compound & system & functional & remark & Arrhenius activation energy of the reaction from the adsorbed state (250 °C) [eV] & log10 of the rate constant of the reaction from the adsorbed state in s⁻¹ (250 °C) & log10 of the reaction probability per collision (250 °C) \\
\hline
hydroxylated monoclinic HfO$_2$(-111) slab with a terminal OH density of 2.3 nm⁻² and a bridging OH density of 2.3 nm⁻² & reaction [C6H5N]H* + Ru(EtCp)2 → [C6H5N]Ru(EtCp)* + EtCpH (Ru(EtCp)2 = bis(ethylcyclopentadienyl)ruthenium) at a full inhibitor layer of aniline (bound by aniline + OH* → C6H6N* + H2O; 4.6 per nm²), 1.31 nm² supercell, gas pressure 10 Pa & transition-state theory on rev-vdW-DF2//r2SCAN+rVV10 & not checked against measurements; from a constrained structure, not a true saddle; with estimated vibrations & 10.45 & -87.5 & -101.5 \\